AlMn₂Si (No. 47) | r2SCAN meta-GGA | average imaginary part of the interband relative permittivity (800–2500 nm): 31
GaMgY (No. 194) | r2SCAN meta-GGA | average imaginary part of the interband relative permittivity (800–2500 nm): 20
Te₃Tl₅ (No. 140) | r2SCAN+rVV10 | average imaginary part of the interband relative permittivity (800–2500 nm): 11
Cu₄GeMg (No. 216) | r2SCAN meta-GGA | average imaginary part of the interband relative permittivity (800–2500 nm): 62
Sc2TiGaN (P4/mmm) | r2SCAN meta-GGA | average imaginary part of the interband relative permittivity (800–2500 nm): 16
CHf₄N (No. 74) | r2SCAN meta-GGA | average imaginary part of the interband relative permittivity (800–2500 nm): 35
Au₈Ti₂Zn (No. 12) | r2SCAN meta-GGA | average imaginary part of the interband relative permittivity (800–2500 nm): 36
Au₅Hf (No. 12) | r2SCAN meta-GGA | average imaginary part of the interband relative permittivity (800–2500 nm): 27